Simulation summary

Within scalar-relativistic r2SCAN, an isolated pair of neutral Pd and Tl atoms (lowest electronic state found) is found to have an energy of the next electron configuration found above the lowest (1.4 Å apart) of 0.23 eV, an energy of the next electron configuration found above the lowest (1.5 Å apart) of 0.38 eV and an energy of the next electron configuration found above the lowest (1.6 Å apart) of 0.74 eV.

the Tc + Ru system (two neutral atoms in free space) (lowest electronic state identified) was studied in scalar-relativistic r2SCAN, where its energy of the next electron configuration found above the lowest (0.8 Å apart) equals 0.62 eV, its energy of the next electron configuration found above the lowest (0.9 Å apart) equals 0.40 eV, its energy of the next electron configuration found above the lowest (1 Å apart) equals 0.03 eV, its energy of the next electron configuration found above the lowest (1.1 Å apart) equals 0.14 eV, its energy of the next electron configuration found above the lowest (1.2 Å apart) equals 0.32 eV and its energy of the next electron configuration found above the lowest (1.3 Å apart) equals 0.11 eV.

Within scalar-relativistic r2SCAN, the Ir + Bi system (two neutral atoms in free space) (lowest electronic state identified) is found to have an energy of the next electron configuration found above the lowest (2.4 Å apart) of 0.04 eV.

the Cr + Re system (two neutral atoms in free space) (lowest electronic state identified) was studied in scalar-relativistic r2SCAN, where its energy of the next electron configuration found above the lowest (0.3 Å apart) equals 0.75 eV, its energy of the next electron configuration found above the lowest (0.4 Å apart) equals 0.08 eV, its energy of the next electron configuration found above the lowest (0.45 Å apart) equals 0.06 eV, its energy of the next electron configuration found above the lowest (0.5 Å apart) equals 0.11 eV, its energy of the next electron configuration found above the lowest (0.6 Å apart) equals 0.34 eV and its energy of the next electron configuration found above the lowest (0.7 Å apart) equals 0.22 eV.

the Si + W system (two neutral atoms in free space) (lowest electronic state identified) was studied in scalar-relativistic r2SCAN, where its energy of the next electron configuration found above the lowest (0.45 Å apart) equals 0.10 eV, its energy of the next electron configuration found above the lowest (1 Å apart) equals 0.13 eV, its energy of the next electron configuration found above the lowest (1.1 Å apart) equals 0.95 eV, its energy of the next electron configuration found above the lowest (1.2 Å apart) equals 0.02 eV, its energy of the next electron configuration found above the lowest (1.3 Å apart) equals 0.31 eV and its energy of the next electron configuration found above the lowest (1.5 Å apart) equals 0.47 eV.

Within scalar-relativistic r2SCAN, the Br + Zr system (two neutral atoms in free space) (lowest electronic state identified) is found to have an energy of the next electron configuration found above the lowest (2.2 Å apart) of 0.02 eV.

Within scalar-relativistic r2SCAN, an isolated pair of neutral Sc and La atoms (lowest electronic state found) is found to have an energy of the next electron configuration found above the lowest (1.3 Å apart) of 0.33 eV, an energy of the next electron configuration found above the lowest (1.4 Å apart) of 0.78 eV, an energy of the next electron configuration found above the lowest (1.5 Å apart) of 0.58 eV, an energy of the next electron configuration found above the lowest (1.6 Å apart) of 0.39 eV, an energy of the next electron configuration found above the lowest (1.8 Å apart) of 0.08 eV and an energy of the next electron configuration found above the lowest (2 Å apart) of 0.25 eV.

Within scalar-relativistic r2SCAN, the Pt + Au system (two neutral atoms in free space) (lowest electronic state identified) is found to have an energy of the next electron configuration found above the lowest (1.3 Å apart) of 0.53 eV, an energy of the next electron configuration found above the lowest (1.4 Å apart) of 0.88 eV, an energy of the next electron configuration found above the lowest (1.5 Å apart) of 0.72 eV, an energy of the next electron configuration found above the lowest (1.6 Å apart) of 0.45 eV, an energy of the next electron configuration found above the lowest (1.8 Å apart) of 0.15 eV and an energy of the next electron configuration found above the lowest (2 Å apart) of 0.04 eV.